Relaxed structures from a DFT study of As on Ga's site at the P core of the Lomer edge dislocation in GaP (F-43m)

They can include metastable forms and reference structures, such as a clean host or a free molecule. Learned potentials proposed many of the starting structures, and made any amorphous part.

The defect in the dipole's cell (AsGa279P280, charge +1, net moment 1 μB), relaxed in r2SCAN:
560
Lattice="19.1433 -19.3605 -1.9294 19.1434 19.3605 1.9258 0 0 15.4207" pbc="T T T"
Ga 19.154 -17.299 -0.003
P 17.345 -15.868 -0.003
P 21.172 -15.92 -0.003
Ga 19.648 -11.773 -0.003
Ga 23.488 -11.811 -0.003
Ga 15.899 -11.672 -0.003
Ga 12.13 -11.515 -0.002
P 25.488 -10.465 -0.003
P 21.588 -10.394 -0.003
P 10.183 -10.273 -0.001
P 14.063 -10.267 -0.003
P 17.811 -10.336 -0.003
Ga 8.287 -6.416 0
Ga 12.12 -6.422 -0.002
Ga 15.877 -6.304 -0.004
Ga 19.601 -6.221 -0.002
Ga 23.456 -6.215 -0.003
Ga 27.387 -6.14 -0.003
Ga 31.326 -6.14 -0.004
P 10.206 -5.17 -0.001
P 6.459 -5.017 0.001
P 13.951 -5.023 -0.003
P 17.666 -4.837 -0.002
P 21.479 -4.827 0
P 25.365 -4.782 -0.003
P 33.343 -4.772 -0.003
P 29.362 -4.676 -0.005
Ga 8.992 -1.195 0
Ga 11.429 -1.198 -0.003
Ga 5.316 -0.786 0
Ga 15.118 -0.786 -0.002
Ga 1.462 -0.711 0
Ga 18.996 -0.689 0.008
Ga 22.882 -0.673 -0.012
Ga 26.88 -0.656 -0.04
Ga 35.867 -0.669 -0.003
Ga 31.922 -0.582 -0.003
P 18.782 -18.645 1.925
Ga 21.387 -14.553 1.924
Ga 17.57 -14.509 1.924
P 23.4 -13.208 1.924
P 19.531 -13.141 1.924
P 15.821 -12.996 1.924
Ga 10.194 -8.976 1.923
Ga 14.064 -8.973 1.923
Ga 17.821 -8.995 1.924
Ga 21.598 -9.003 1.924
Ga 25.484 -9.033 1.925
P 8.267 -7.705 1.927
P 12.132 -7.715 1.924
P 15.94 -7.623 1.923
P 19.69 -7.592 1.924
P 23.531 -7.62 1.925
P 27.419 -7.575 1.925
Ga 10.205 -3.895 1.926
Ga 6.566 -3.709 1.929
Ga 13.852 -3.71 1.923
Ga 17.487 -3.476 1.924
Ga 21.308 -3.445 1.925
Ga 25.246 -3.385 1.925
Ga 33.478 -3.376 1.925
Ga 29.367 -3.251 1.925
P 8.459 -2.434 1.926
P 11.957 -2.439 1.925
P 4.912 -2.123 1.927
P 15.512 -2.127 1.925
P 19.308 -2.058 1.925
P 23.174 -2.027 1.925
P 27.197 -1.966 1.927
P 35.554 -2.032 1.924
P 31.551 -1.934 1.925
Ga 7.86 1.832 1.926
Ga 12.556 1.826 1.926
As 24.025 1.906 1.929
Ga 3.877 2.015 1.927
Ga 16.539 2.025 1.926
Ga 20.446 2.149 1.925
Ga 34.502 2.121 1.923
Ga 27.642 2.479 1.927
Ga 30.965 2.586 1.925
P 10.205 2.979 1.927
P 5.986 3.325 1.926
P 14.421 3.326 1.927
P 18.374 3.459 1.927
P 25.623 3.604 1.927
P 22.092 3.75 1.92
P 32.914 3.775 1.924
P 29.259 4.082 1.925
Ga 8.265 7.409 1.927
Ga 12.14 7.411 1.927
Ga 16.052 7.557 1.927
Ga 19.871 7.62 1.926
Ga 23.635 7.698 1.926
Ga 27.385 7.832 1.926
P 10.203 8.874 1.927
P 14.057 8.901 1.927
P 17.939 8.993 1.927
P 21.726 9.035 1.927
P 25.47 9.103 1.926
Ga 19.957 13.142 1.927
Ga 23.678 13.057 1.927
Ga 16.102 13.155 1.926
P 18.084 14.537 1.926
P 21.894 14.525 1.926
Ga 12.129 -11.518 3.846
P 10.181 -10.279 3.842
P 14.063 -10.269 3.848
Ga 15.877 -6.304 3.85
Ga 19.602 -6.221 3.85
P 17.666 -4.838 3.85
P 21.479 -4.827 3.85
Ga 18.998 -0.688 3.841
P 16.922 0.672 3.849
P 20.833 0.744 3.833
Ga 25.574 5.032 3.844
Ga 29.316 5.345 3.844
P 27.357 6.515 3.83
P 31.251 6.556 3.845
Ga 19.164 -17.3 3.853
P 17.359 -15.868 3.852
P 21.179 -15.92 3.852
Ga 19.649 -11.773 3.851
Ga 23.489 -11.811 3.851
Ga 15.9 -11.672 3.851
P 25.489 -10.465 3.852
P 21.588 -10.394 3.851
P 17.811 -10.336 3.851
Ga 8.287 -6.417 3.854
Ga 12.12 -6.423 3.85
Ga 23.456 -6.215 3.852
Ga 27.387 -6.14 3.854
Ga 31.326 -6.139 3.854
P 10.207 -5.17 3.853
P 6.461 -5.017 3.856
P 13.951 -5.023 3.85
P 25.365 -4.782 3.853
P 33.343 -4.771 3.854
P 29.362 -4.676 3.856
Ga 8.991 -1.197 3.854
Ga 11.431 -1.2 3.852
Ga 5.317 -0.786 3.855
Ga 15.118 -0.787 3.852
Ga 1.463 -0.711 3.854
Ga 22.885 -0.673 3.863
Ga 26.882 -0.659 3.897
Ga 35.867 -0.668 3.851
Ga 31.922 -0.581 3.852
P 7.426 0.51 3.854
P 13.002 0.504 3.853
P 3.514 0.669 3.854
P 24.81 0.687 3.926
P 34.04 0.784 3.852
P 28.253 1.255 3.87
P 30.484 1.294 3.853
Ga 10.203 4.448 3.854
Ga 6.148 4.71 3.853
Ga 14.252 4.712 3.854
Ga 18.144 4.82 3.855
Ga 21.883 4.956 3.874
Ga 33.025 5.092 3.852
P 8.243 5.963 3.854
P 12.159 5.965 3.855
P 16.134 6.161 3.856
P 19.945 6.295 3.885
P 23.695 6.387 3.864
Ga 10.207 10.318 3.854
Ga 14.069 10.331 3.855
Ga 17.944 10.375 3.858
Ga 21.725 10.371 3.856
Ga 25.481 10.394 3.853
P 23.607 11.743 3.855
P 12.14 11.787 3.855
P 16.016 11.755 3.856
P 19.86 11.776 3.855
Ga 18.268 15.91 3.854
Ga 22.085 15.88 3.854
P 20.269 17.3 3.853
P 18.782 -18.645 5.78
Ga 21.391 -14.553 5.779
Ga 17.577 -14.508 5.78
P 23.403 -13.208 5.779
P 19.536 -13.14 5.779
P 15.831 -12.994 5.781
Ga 10.194 -8.981 5.772
Ga 14.064 -8.975 5.776
Ga 17.822 -8.995 5.777
Ga 21.597 -9.004 5.778
Ga 25.484 -9.034 5.78
P 8.271 -7.704 5.782
P 12.131 -7.718 5.775
P 15.94 -7.624 5.776
P 19.69 -7.591 5.777
P 23.531 -7.62 5.779
P 27.418 -7.576 5.781
Ga 10.205 -3.896 5.781
Ga 6.566 -3.709 5.784
Ga 13.851 -3.713 5.778
Ga 17.486 -3.475 5.774
Ga 21.3 -3.454 5.778
Ga 25.24 -3.396 5.788
Ga 33.477 -3.373 5.78
Ga 29.376 -3.26 5.796
P 8.46 -2.435 5.781
P 11.957 -2.44 5.781
P 4.912 -2.123 5.782
P 15.509 -2.129 5.78
P 19.305 -2.052 5.771
P 23.168 -2.043 5.787
P 27.198 -1.986 5.817
P 35.553 -2.03 5.779
P 31.55 -1.932 5.781
Ga 7.862 1.831 5.782
Ga 12.558 1.825 5.78
Ga 3.882 2.015 5.782
Ga 16.54 2.014 5.778
Ga 20.408 2.065 5.773
Ga 24.185 2.11 5.787
Ga 34.522 2.118 5.779
Ga 27.7 2.556 5.779
Ga 31.001 2.573 5.783
P 10.208 2.979 5.781
P 5.99 3.325 5.781
P 14.426 3.323 5.781
P 18.383 3.445 5.777
P 22.197 3.514 5.756
P 25.759 3.76 5.79
P 32.94 3.772 5.78
P 29.343 4.111 5.779
Ga 8.266 7.409 5.782
Ga 12.142 7.411 5.782
Ga 16.054 7.556 5.785
Ga 19.866 7.633 5.808
Ga 23.644 7.705 5.789
Ga 27.381 7.82 5.76
P 10.204 8.874 5.782
P 14.059 8.901 5.784
P 17.936 9 5.796
P 21.729 9.037 5.787
P 25.477 9.106 5.782
Ga 19.958 13.143 5.783
Ga 23.68 13.058 5.783
Ga 16.102 13.155 5.784
P 18.084 14.537 5.782
P 21.895 14.525 5.782
Ga 19.164 -17.3 7.708
P 17.359 -15.868 7.707
P 21.179 -15.919 7.707
Ga 19.651 -11.772 7.707
Ga 23.491 -11.812 7.707
Ga 15.905 -11.67 7.707
Ga 12.14 -11.511 7.709
P 25.49 -10.466 7.707
P 21.59 -10.393 7.706
P 10.2 -10.259 7.709
P 14.071 -10.263 7.708
P 17.815 -10.333 7.707
Ga 8.291 -6.417 7.71
Ga 12.116 -6.431 7.707
Ga 15.876 -6.306 7.704
Ga 19.597 -6.224 7.706
Ga 23.451 -6.22 7.709
Ga 27.384 -6.144 7.711
Ga 31.328 -6.143 7.713
P 10.208 -5.17 7.709
P 6.463 -5.017 7.711
P 13.947 -5.028 7.706
P 17.664 -4.837 7.703
P 21.473 -4.831 7.706
P 25.36 -4.79 7.713
P 33.34 -4.768 7.708
P 29.362 -4.684 7.718
Ga 8.988 -1.199 7.711
Ga 11.426 -1.202 7.708
Ga 5.316 -0.786 7.71
Ga 15.104 -0.791 7.707
Ga 1.463 -0.711 7.71
Ga 18.959 -0.711 7.706
Ga 22.835 -0.678 7.711
Ga 35.866 -0.669 7.707
Ga 26.795 -0.593 7.711
Ga 31.918 -0.58 7.708
P 7.426 0.51 7.709
P 12.994 0.504 7.709
P 3.514 0.669 7.71
P 16.905 0.667 7.707
P 20.781 0.717 7.705
P 24.659 0.774 7.711
P 34.04 0.786 7.707
P 28.228 1.286 7.711
P 30.468 1.29 7.708
Ga 10.208 4.448 7.709
Ga 6.151 4.71 7.709
Ga 14.262 4.709 7.709
Ga 18.165 4.809 7.707
Ga 21.974 4.853 7.7
Ga 25.65 5.092 7.713
Ga 33.038 5.092 7.708
Ga 29.343 5.36 7.706
P 8.247 5.962 7.709
P 12.167 5.963 7.709
P 16.151 6.154 7.709
P 20.013 6.229 7.708
P 23.718 6.371 7.709
P 27.41 6.566 7.707
P 31.275 6.568 7.706
Ga 10.208 10.317 7.71
Ga 14.071 10.331 7.712
Ga 17.944 10.378 7.72
Ga 21.729 10.375 7.712
Ga 25.486 10.395 7.71
P 23.612 11.744 7.711
P 12.141 11.787 7.712
P 16.016 11.758 7.715
P 19.862 11.777 7.712
Ga 18.268 15.912 7.709
Ga 22.085 15.882 7.709
P 20.269 17.301 7.708
P 18.782 -18.645 9.636
Ga 21.391 -14.553 9.635
Ga 17.577 -14.508 9.635
P 23.403 -13.208 9.634
P 19.536 -13.139 9.634
P 15.83 -12.994 9.635
Ga 10.194 -8.981 9.646
Ga 14.065 -8.973 9.638
Ga 17.821 -8.995 9.635
Ga 21.595 -9.005 9.635
Ga 25.483 -9.037 9.635
P 8.271 -7.704 9.638
P 12.131 -7.717 9.64
P 15.941 -7.621 9.635
P 19.689 -7.592 9.635
P 23.529 -7.624 9.635
P 27.418 -7.581 9.635
Ga 10.203 -3.897 9.637
Ga 6.564 -3.71 9.64
Ga 13.847 -3.715 9.632
Ga 17.476 -3.483 9.634
Ga 21.29 -3.459 9.635
Ga 25.227 -3.386 9.636
Ga 33.475 -3.373 9.636
Ga 29.359 -3.241 9.636
P 8.457 -2.436 9.639
P 11.955 -2.44 9.637
P 4.911 -2.123 9.638
P 15.504 -2.13 9.635
P 19.293 -2.062 9.635
P 23.149 -2.042 9.636
P 35.552 -2.03 9.634
P 27.157 -1.943 9.637
P 31.546 -1.931 9.635
Ga 7.862 1.83 9.637
Ga 12.555 1.826 9.637
Ga 3.882 2.015 9.637
Ga 16.534 2.013 9.636
Ga 20.393 2.06 9.636
Ga 24.165 2.113 9.637
Ga 34.522 2.118 9.634
Ga 27.693 2.569 9.636
Ga 30.996 2.571 9.636
P 10.208 2.979 9.637
P 5.99 3.325 9.636
P 14.425 3.323 9.637
P 18.378 3.442 9.636
P 22.191 3.5 9.635
P 25.75 3.764 9.636
P 32.938 3.77 9.635
P 29.343 4.115 9.635
Ga 8.268 7.408 9.637
Ga 12.147 7.409 9.637
Ga 16.065 7.551 9.637
Ga 19.899 7.592 9.636
Ga 23.644 7.694 9.636
Ga 27.405 7.85 9.636
P 10.207 8.871 9.636
P 14.067 8.896 9.636
P 17.961 8.975 9.637
P 21.736 9.032 9.637
P 25.477 9.102 9.636
Ga 19.959 13.147 9.637
Ga 23.682 13.059 9.637
Ga 16.098 13.162 9.637
P 18.084 14.539 9.636
P 21.897 14.526 9.636
Ga 19.163 -17.3 11.563
P 17.358 -15.868 11.563
P 21.178 -15.92 11.562
Ga 19.648 -11.773 11.563
Ga 23.488 -11.812 11.563
Ga 15.9 -11.672 11.564
Ga 12.129 -11.518 11.57
P 25.488 -10.466 11.563
P 21.587 -10.394 11.563
P 10.18 -10.279 11.576
P 14.063 -10.268 11.566
P 17.811 -10.335 11.563
Ga 8.287 -6.417 11.566
Ga 12.119 -6.423 11.565
Ga 15.877 -6.304 11.563
Ga 19.597 -6.224 11.564
Ga 23.451 -6.22 11.561
Ga 27.384 -6.144 11.56
Ga 31.329 -6.143 11.558
P 10.206 -5.17 11.565
P 6.46 -5.017 11.567
P 13.95 -5.023 11.563
P 17.665 -4.835 11.566
P 21.474 -4.831 11.565
P 25.36 -4.789 11.558
P 33.343 -4.772 11.561
P 29.362 -4.683 11.554
Ga 8.989 -1.198 11.567
Ga 11.425 -1.2 11.564
Ga 5.316 -0.786 11.566
Ga 15.103 -0.791 11.563
Ga 1.462 -0.711 11.565
Ga 18.959 -0.711 11.565
Ga 22.834 -0.678 11.56
Ga 35.866 -0.669 11.562
Ga 26.795 -0.592 11.563
Ga 31.918 -0.579 11.563
P 7.425 0.51 11.565
P 12.994 0.505 11.565
P 3.514 0.669 11.565
P 16.904 0.667 11.565
P 20.781 0.718 11.566
P 24.658 0.775 11.563
P 34.04 0.785 11.561
P 28.227 1.287 11.561
P 30.467 1.29 11.563
Ga 10.208 4.448 11.565
Ga 6.151 4.71 11.564
Ga 14.262 4.709 11.565
Ga 18.164 4.809 11.566
Ga 21.973 4.854 11.57
Ga 25.649 5.092 11.559
Ga 33.037 5.092 11.561
Ga 29.342 5.36 11.564
P 8.246 5.962 11.564
P 12.167 5.962 11.565
P 16.151 6.154 11.565
P 20.012 6.23 11.564
P 23.717 6.372 11.563
P 27.409 6.566 11.564
P 31.274 6.568 11.563
Ga 10.208 10.314 11.564
Ga 14.074 10.327 11.563
Ga 17.944 10.379 11.553
Ga 21.729 10.375 11.562
Ga 25.487 10.395 11.562
P 23.612 11.744 11.564
P 12.144 11.779 11.564
P 16.016 11.757 11.559
P 19.862 11.777 11.562
Ga 18.267 15.912 11.564
Ga 22.084 15.881 11.564
P 20.268 17.3 11.563
P 18.782 -18.646 13.491
Ga 21.387 -14.553 13.49
Ga 17.57 -14.509 13.491
P 23.4 -13.208 13.49
P 19.531 -13.141 13.49
P 15.821 -12.996 13.491
Ga 10.194 -8.976 13.495
Ga 14.064 -8.972 13.491
Ga 17.821 -8.995 13.491
Ga 21.597 -9.004 13.49
Ga 25.483 -9.034 13.49
P 8.267 -7.705 13.494
P 12.132 -7.715 13.492
P 15.94 -7.622 13.49
P 19.69 -7.592 13.492
P 23.53 -7.62 13.491
P 27.417 -7.576 13.49
Ga 10.204 -3.895 13.492
Ga 6.565 -3.709 13.495
Ga 13.851 -3.711 13.49
Ga 17.486 -3.474 13.495
Ga 21.3 -3.453 13.492
Ga 25.24 -3.395 13.483
Ga 33.478 -3.375 13.489
Ga 29.375 -3.259 13.477
P 8.457 -2.435 13.494
P 11.957 -2.439 13.491
P 4.911 -2.123 13.493
P 15.51 -2.127 13.492
P 19.305 -2.052 13.499
P 23.168 -2.043 13.484
P 27.196 -1.983 13.458
P 35.554 -2.031 13.49
P 31.551 -1.934 13.489
Ga 7.861 1.831 13.492
Ga 12.557 1.826 13.493
Ga 3.881 2.015 13.492
Ga 16.54 2.014 13.494
Ga 20.406 2.066 13.498
Ga 24.181 2.114 13.486
Ga 34.522 2.118 13.489
Ga 27.698 2.557 13.492
Ga 30.999 2.572 13.488
P 10.208 2.979 13.492
P 5.989 3.325 13.492
P 14.426 3.324 13.494
P 18.382 3.445 13.495
P 22.194 3.516 13.514
P 25.757 3.761 13.482
P 32.939 3.771 13.488
P 29.341 4.111 13.491
Ga 8.265 7.408 13.492
Ga 12.142 7.41 13.492
Ga 16.055 7.555 13.49
Ga 19.864 7.635 13.464
Ga 23.644 7.706 13.483
Ga 27.381 7.82 13.512
P 10.204 8.872 13.492
P 14.06 8.899 13.491
P 17.935 9.001 13.478
P 21.729 9.037 13.486
P 25.477 9.107 13.49
Ga 19.957 13.143 13.491
Ga 23.679 13.057 13.493
Ga 16.102 13.155 13.49
P 18.084 14.537 13.491
P 21.895 14.525 13.491
P 24.803 0.691 15.349
P 7.425 0.51 15.42
P 13.001 0.505 15.421
P 3.513 0.669 15.42
P 16.921 0.673 15.423
P 20.83 0.743 15.437
P 34.04 0.784 15.416
P 28.25 1.257 15.402
P 30.482 1.293 15.418
Ga 10.203 4.448 15.42
Ga 6.147 4.71 15.419
Ga 14.252 4.712 15.42
Ga 18.144 4.82 15.418
Ga 21.879 4.962 15.392
Ga 25.572 5.032 15.43
Ga 33.025 5.092 15.416
Ga 29.315 5.345 15.427
P 8.243 5.963 15.42
P 12.159 5.964 15.42
P 16.134 6.161 15.419
P 19.942 6.298 15.387
P 23.694 6.388 15.408
P 27.356 6.514 15.442
P 31.251 6.556 15.423
Ga 10.207 10.317 15.419
Ga 14.069 10.33 15.419
Ga 17.944 10.375 15.417
Ga 21.725 10.371 15.418
Ga 25.48 10.395 15.42
P 23.607 11.743 15.42
P 12.14 11.787 15.418
P 16.016 11.755 15.418
P 19.86 11.776 15.418
Ga 18.267 15.91 15.419
Ga 22.084 15.88 15.419
P 20.268 17.3 15.419
